{"formula": "4H-silicon carbide", "sg": "P63mc", "case": "Er on the Si site (Er(Si)), Wyckoff 2a site, 4-fold coordinated by C, mean neighbour distance 1.88 Å", "xc": "DFT-HSE06", "remark": "not checked against measurements", "highest stable charge [e]": 1, "lowest stable charge [e]": -1}
{"formula": "gas-phase reaction ZrBr4 → ZrBr3 + Br", "xc": "PBE0-D3(BJ)", "remark": "not checked against measurements", "bond dissociation enthalpy at 298 K [kJ/mol]": 405.1, "reaction entropy at 298 K and 1 bar [J/(mol K)]": 148}
{"formula": "complex between the products WO2Cl and HCl of the gas-phase WO2Cl2 + H abstraction reaction", "case": "2S+1 = 2", "xc": "PW6B95-D3(BJ)//ωB97X-D3(BJ)", "remark": "not checked against measurements; strong spin-orbit coupling is left out", "enthalpy at 298 K relative to the separated reactants [kJ/mol]": -14.3}
{"formula": "amorphous In-Ga-Zn oxide (In:Ga:Zn = 10:1:1)", "case": "O atom (bonded to 4 In; 3.92 Å from the defect) at an O vacancy holding one H (charge -1; as H on metal; the missing O was bonded to 3 In; nearest metals In at 2.1 Å, In at 2.2 Å, In at 2.4 Å, Ga at 2.9 Å and In at 3.5 Å)", "xc": "DFT-r2SCAN", "remark": "such values missed their lab check; a learned potential made the glass; it may ionize in a larger cell; metals trap two of the electrons, and in HSE06 such forms are almost never as stable as charge +1; includes a lasting rearrangement of the glass", "quadrupole coupling C_Q of ¹⁷O [MHz]": 1.91, "field-gradient asymmetry η": 0.87}
{"formula": "a 6-atom Ta cluster on Si(111), with one CH3 on each top Si atom", "case": "lowest form found, unreacted with the surface", "xc": "DFT-PBEsol", "remark": "the same calculation in r2SCAN+rVV10 missed its lab check; rests on an intact structure that is metastable against reacting with the surface", "energy to split into adsorbed clusters of 4 and 2 atoms [eV]": 7.15, "energy to split into adsorbed clusters of 3 and 3 atoms [eV]": 5.99}
{"formula": "zinc-blende GeSi", "sg": "F-43m", "case": "interstitial W", "xc": "DFT-HSE06", "remark": "a lower state may be missing; a charge may not be stable; a further charge may be stable; this method missed its lab check", "highest stable charge [e]": 1}
{"formula": "the gas-phase reaction NiCp2 + H2O → NiCp(OH) + CpH", "xc": "r²SCAN-D4//PBE0-D3(BJ)", "remark": "not checked against measurements", "reaction enthalpy at 298 K [kJ/mol]": 100.6}
{"formula": "the transition state of the gas-phase reaction RuO4 + Si(OH)(OSiH3)3 → RuO3(OSi(OSiH3)3)(OH)", "case": "singlet path; second reactant: a molecular model of a lone silanol; surface modeled: silica", "xc": "ωB97X-D3(BJ)", "H-O distance (breaking bond) [Å]": 1.33, "H-O Mayer bond order (breaking bond)": 0.29, "Ru-O distance (forming bond) [Å]": 2.21, "Ru-O Mayer bond order (forming bond)": 0.49, "H-O distance (forming bond) [Å]": 1.11, "H-O Mayer bond order (forming bond)": 0.64}
{"formula": "the gas-phase dissociative ionization e⁻ + 1-C4F8 → CF2CFCF2 + CF3⁺ + 2 e⁻", "case": "parent molecule: octafluoro-1-butene", "xc": "B2GP-PLYP-D3(BJ)//ωB97X-D3(BJ)", "remark": "this method's mean absolute error is over its lab check's limit", "thermochemical threshold energy at 0 K [eV]": 12.71}
{"formula": "gas-phase reaction BH2(OtBu) → BH + tBuOH", "xc": "r²SCAN-D4//PBE0-D3(BJ)", "remark": "not checked against measurements; the saddle lies below the separated products", "activation enthalpy at 298 K (one step) [kJ/mol]": 435.7}
{"formula": "gas-phase reaction AlH3(AsH3) → AlH3 + AsH3", "xc": "ωB97M-V//PBE0-D3(BJ)", "remark": "this method missed its lab check", "bond dissociation enthalpy at 298 K [kJ/mol]": 43.1, "Gibbs energy of reaction at 298 K and 1 bar [kJ/mol]": 7, "Gibbs energy of reaction at 500 K and 1 bar [kJ/mol]": -17, "Gibbs energy of reaction at 700 K and 1 bar [kJ/mol]": -40}
{"formula": "an O vacancy with added N near the interface of amorphous Al2O3 on bixbyite In2O3(001)", "case": "2.4 Å into the bixbyite In2O3 from interface 1", "xc": "TASK", "remark": "one site in one model; shallow levels aren't counted", "stable charge with the Fermi level at the VBM of bixbyite In2O3 [e]": 3, "stable charge with the Fermi level at the CBM of bixbyite In2O3 [e]": -1}
{"formula": "orthorhombic Pca2_1 ZrO2 with Y and Sc on 3.12% and 3.12% of the cation sites and compensating V_O on 1.56% of the O sites", "case": "zero stress, single Zr30YScO63 SQS, single domain, axis 1 ∥ long axis, axis 3 ∥ P (fluorite reference)", "xc": "DFT (LDA)", "remark": "not checked against measurements", "elastic constant C11 [GPa]": 384, "elastic constant C22 [GPa]": 383, "elastic constant C33 [GPa]": 374, "elastic constant C23 [GPa]": 134, "elastic constant C13 [GPa]": 130, "elastic constant C12 [GPa]": 163}
{"formula": "a parallel bilayer of SnS2 on HfS2 in AbC AbC stacking", "case": "sites lettered from the bottom, anions in capitals, strained to a common lattice", "xc": "DFT (LDA)", "remark": "not checked against measurements", "valence band maximum relative to the vacuum above [eV]": -6.526, "conduction band minimum relative to the vacuum above [eV]": -5.581}
{"formula": "N-terminated ε-TaN(10-11) with one Ta atom 3.7 Å below the surface replaced by P", "xc": "rev-vdW-DF2", "remark": "this method missed its lab check on pure metals; metastable, as a structure with a displaced host atom lies lower", "substitution energy (P taken from gaseous PH3 minus 3/2 H2, Ta returned to solid Ta) [eV]": 5.27}
{"formula": "amorphous InGaZnO4 of low density (5.24 g/cm³)", "case": "Ga atom (bonded to 4 O; 3.85 Å from the defect) at an O vacancy holding one H (charge +1; as H on metal; the missing O was bonded to 1 In, 1 Ga and 1 Zn; nearest metals Zn at 1.9 Å, In at 2.2 Å, Zn at 2.7 Å, Ga at 2.9 Å and In at 3.2 Å)", "xc": "LAK on r²SCAN geometries", "remark": "such values missed their lab check; a learned potential made the glass; the sign means little, as η is near 1", "quadrupole coupling C_Q of ⁷¹Ga [MHz]": 17.2}